r2SCAN meta-GGA gives an O atom (bonded to 2 Ga and 1 Zn; 2.66 Å from the defect) at an O vacancy holding one H (charge -1; as H on metal; the missing O was bonded to 3 In and 1 Ga; nearest metals Ga at 1.8 Å, In at 2.2 Å, In at 2.4 Å, In at 2.5 Å and Ga at 3.4 Å) in amorphous In-Ga-Zn oxide (In:Ga:Zn = 2:1:2) (remark: not checked against measurements; a learned potential made the glass; it may ionize in a larger cell; metals trap two of the electrons, and in HSE06 such forms are almost never as stable as charge +1; without the cell's charged background, about 0.2 eV higher per unit of positive charge; with the core hole its sign may differ) an initial-state O 1s core-level binding energy shift relative to the O average in the defect-free film of 0.34 eV and an initial-state oxygen 1s core-electron binding energy minus that of the same atom without the defect of 0.44 eV. r2SCAN meta-GGA gives an O atom (bonded to 3 Ga; 3.06 Å from the defect) at an O vacancy (charge 0; the missing O was bonded to 3 Ga; nearest metals Ga at 1.5 Å, Ga at 1.7 Å, Ga at 2.4 Å, Ga at 3.1 Å and Ga at 3.4 Å) in a-Ga-Zn-O (cation ratio Ga:Zn = 5:1) (remark: not checked against measurements; a learned potential made the glass; with the core hole its sign may differ) an initial-state O 1s core-level binding energy shift relative to the O average in the defect-free film of 0.67 eV and an initial-state oxygen 1s core-electron binding energy minus that of the same atom without the defect of 0.35 eV. r2SCAN meta-GGA predicts that an O atom (bonded to 2 In and 1 Ga; 2.79 Å from the defect) at an O vacancy with one H 2.6 Å away (charge -1; as H on metal; the missing O was bonded to 3 In; the metals nearest to the vacant site are In at 1.5 Å, In at 2.0 Å, In at 2.3 Å, Ga at 3.1 Å and Zn at 3.2 Å) in a-In–Ga–Zn–O with cation ratio In:Ga:Zn = 2:3:1 (remark: not checked against measurements; a learned potential made the glass; metals trap two of the electrons, and in HSE06 such forms are almost never as stable as charge +1; without the cell's charged background, about 0.2 eV higher per unit of positive charge; with the core hole its sign may differ) has an initial-state O 1s core-level binding energy shift relative to the O average in the defect-free film of -0.42 eV and an initial-state oxygen 1s core-electron binding energy minus that of the same atom without the defect of -0.07 eV. r2SCAN meta-GGA predicts that an O atom (bonded to 2 Ga and 2 Zn; to 1 Ga and 2 Zn without the defect; 3.80 Å from the defect) at an O vacancy with one H 3.6 Å away (charge -1; as H on metal; the missing O was bonded to 4 Zn; the metals nearest to the vacant site are Zn at 1.6 Å, In at 1.6 Å, Zn at 1.9 Å, Zn at 3.3 Å and Zn at 3.5 Å) in a-In–Ga–Zn–O with cation ratio In:Ga:Zn = 1:3:6 (remark: not checked against measurements; a learned potential made the glass; metals trap two of the electrons, and in HSE06 such forms are almost never as stable as charge +1; without the cell's charged background, about 0.2 eV higher per unit of positive charge; with the core hole its sign may differ) has an initial-state O 1s core-level binding energy shift relative to the O average in the defect-free film of -0.29 eV and an initial-state oxygen 1s core-electron binding energy minus that of the same atom without the defect of -0.20 eV. r2SCAN meta-GGA predicts that an O atom (bonded to 2 In and 1 Zn; 2.86 Å from the defect) at interstitial H (charge -1; as H on metal; nearest metals In at 1.9 Å, In at 2.0 Å, In at 3.0 Å, Zn at 3.5 Å and Zn at 3.6 Å) in a-In–Ga–Zn–O with cation ratio In:Ga:Zn = 2:1:3 (remark: not checked against measurements; a learned potential made the glass; usually not the lowest form at this charge; includes a lasting rearrangement of the glass; without the cell's charged background, about 0.2 eV higher per unit of positive charge; with the core hole its sign may differ) has an initial-state O 1s core-level binding energy shift relative to the O average in the defect-free film of -0.66 eV and an initial-state oxygen 1s core-electron binding energy minus that of the same atom without the defect of -0.12 eV. r2SCAN meta-GGA predicts that an O atom (bonded to 4 Zn; 3.81 Å from the defect) at an O vacancy with one H 2.9 Å away (charge -1; as H on metal; the missing O was bonded to 4 Zn; the metals nearest to the vacant site are Zn at 1.5 Å, Zn at 1.6 Å, Zn at 1.8 Å, Zn at 2.3 Å and Zn at 3.2 Å) in a-In-Zn-O (cation ratio In:Zn = 1:2) (remark: not checked against measurements; a learned potential made the glass; it may ionize in a larger cell; metals trap two of the electrons, and in HSE06 such forms are almost never as stable as charge +1; without the cell's charged background, about 0.2 eV higher per unit of positive charge; with the core hole its sign may differ) has an initial-state O 1s core-level binding energy shift relative to the O average in the defect-free film of 0.18 eV and an initial-state oxygen 1s core-electron binding energy minus that of the same atom without the defect of -0.10 eV. r2SCAN meta-GGA gives an O atom (bonded to 3 Ga; to 4 Ga without the defect; 3.94 Å from the defect) at an O vacancy (charge +2; the missing O was bonded to 2 Ga and 1 Zn; nearest metals Ga at 1.9 Å, Ga at 2.2 Å, Zn at 2.5 Å, Ga at 3.4 Å and Ga at 3.5 Å) in a-Ga-Zn-O (cation ratio Ga:Zn = 2:1) (remark: not checked against measurements; a learned potential made the glass; without the cell's charged background, about 0.2 eV higher per unit of positive charge; with the core hole its sign may differ) an initial-state O 1s core-level binding energy shift relative to the O average in the defect-free film of 0.80 eV and an initial-state oxygen 1s core-electron binding energy minus that of the same atom without the defect of 0.57 eV. r2SCAN meta-GGA gives an O atom (bonded to 3 In and 1 Ga; 2.61 Å from the defect) at an O vacancy with one H 3.6 Å away (charge -1; as H on metal; the missing O was bonded to 3 In and 1 Ga; the metals nearest to the vacant site are Ga at 1.3 Å, In at 1.7 Å, In at 2.6 Å, In at 2.6 Å and In at 3.7 Å) in amorphous In-Ga oxide (In:Ga = 3:1) (remark: not checked against measurements; a learned potential made the glass; metals trap two of the electrons, and in HSE06 such forms are almost never as stable as charge +1; without the cell's charged background, about 0.2 eV higher per unit of positive charge; with the core hole its sign may differ) an initial-state O 1s core-level binding energy shift relative to the O average in the defect-free film of -0.11 eV and an initial-state oxygen 1s core-electron binding energy minus that of the same atom without the defect of -0.20 eV.